DFT results

Task: estimate the PBE+D3(BJ) result for Ag2MnSiO4 (P-3m1) (+4.5% biaxial strain in the (0001) plane, other dimensions held).
Answer: average nearest-neighbor distance 2.081 Å, d_min(Si–first shell) 1.876 Å and longest Si–neighbour distance in the first coordination sphere 1.876 Å

Q: What does DFT (r2SCAN) give for ordered Mg0.5Hg0.5S (R3m) (+3% biaxial strain in the (0001) plane, other dimensions held)?
A: The average nearest-neighbor distance is 2.524 Å, the d_min(Hg–first shell) is 2.600 Å and the longest Hg–neighbour distance in the first coordination sphere is 2.607 Å.

Q: What does DFT-PBE give for PtPdNi2Si4 (Pm) (-3.6% biaxial strain in the (010) plane, other dimensions held)?
A: The average nearest-neighbor distance is 2.301 Å, the d_min(Si–first shell) is 2.244 Å and the longest Si–neighbour distance in the first coordination sphere is 2.565 Å.

Task: estimate the DFT-PBEsol result for NbWMo3 (Fmm2) (+2% biaxial strain in the (001) plane, other dimensions held).
Answer: average nearest-neighbor distance 2.734 Å, d_min(Mo–first shell) 2.717 Å and longest Mo–neighbour distance in the first coordination sphere 3.236 Å

Task: estimate the PBE+D3(BJ) result for W3MoTe8 (Pm) (+3% biaxial strain in the (001) plane, other dimensions held).
Answer: average nearest-neighbor distance 2.759 Å, d_min(W–first shell) 2.712 Å and longest W–neighbour distance in the first coordination sphere 2.935 Å

Task: estimate the DFT-PBEsol result for TiNbO4 (Cmmm) (+1.12% shear strain between [001] and [010]).
Answer: average nearest-neighbor distance 1.982 Å, d_min(Ti–first shell) 1.970 Å and longest Ti–neighbour distance in the first coordination sphere 1.988 Å

Q: What does DFT-PBEsol give for ordered Mg0.5Cd0.5SnP2 (I-4) (+3% biaxial strain in the (001) plane, other dimensions held)?
A: The average nearest-neighbor distance is 2.569 Å, the d_min(Cd–first shell) is 2.617 Å and the longest Cd–neighbour distance in the first coordination sphere is 2.617 Å.

Task: estimate the DFT-PBE result for ordered Sr0.5Ca0.5Hf0.5Ti0.5O3 (F-43m) (on the lattice of SrCaHfFeO6).
Answer: average nearest-neighbor distance 2.097 Å and mean distance between the titanium site and the 6 closest atoms 1.914 Å

Task: estimate the DFT-PBEsol result for a 2D slab of PtSe2 (+1.5% biaxial strain in its plane).
Answer: average nearest-neighbor distance 2.508 Å, geometric thickness (center to center of the outermost atoms) 2.530 Å, d_min(Pt–first shell) 2.508 Å and longest Pt–neighbour distance in the first coordination sphere 2.508 Å

Task: estimate the DFT-PBE result for Pb2CdS3 (P-3m1) (on the lattice of Pb2ZnS3).
Answer: average nearest-neighbor distance 2.837 Å and mean distance between the cadmium site and the 6 closest atoms 2.739 Å

Q: What does DFT-PBEsol give for sinoite (Si2N2O) (-4.5% biaxial strain in the (001) plane, other dimensions held)?
A: The average nearest-neighbor distance is 1.658 Å, the d_min(O–first shell) is 1.622 Å and the longest O–neighbour distance in the first coordination sphere is 1.622 Å.

Q: What does DFT (r2SCAN) give for CsCu2Br3 (Cmcm) (+1% uniaxial strain along [010], other dimensions held)?
A: The average nearest-neighbor distance is 2.673 Å, the d_min(Cs–first shell) is 3.682 Å and the longest Cs–neighbour distance in the first coordination sphere is 3.860 Å.

Q: What does DFT-PBEsol give for ordered Cd0.4Zn0.6Se (R3m) (on the lattice of Cd2Zn3S5)?
A: The average nearest-neighbor distance is 2.369 Å and the mean distance between the selenium site and the 4 closest atoms is 2.408 Å.

Q: What does DFT-PBEsol give for a 2D slab of GeSe (+6% uniaxial strain along a shortest lattice vector, other dimensions held)?
A: The average nearest-neighbor distance is 2.483 Å, the geometric thickness (center to center of the outermost atoms) is 2.590 Å, the d_min(Se–first shell) is 2.483 Å and the longest Se–neighbour distance in the first coordination sphere is 2.722 Å.

Task: estimate the PBE+D3(BJ) result for Mo3VS8 (Imm2) (+1.5% uniaxial strain along [001], other dimensions held).
Answer: average nearest-neighbor distance 2.378 Å, d_min(S–first shell) 2.340 Å and longest S–neighbour distance in the first coordination sphere 2.411 Å

Task: estimate the DFT-PBEsol result for Pb2ZrSnO6 (P4/mmm) (on the lattice of Ba2ZrSnO6).
Answer: average nearest-neighbor distance 2.239 Å and mean distance between the lead site and the 12 closest atoms 2.944 Å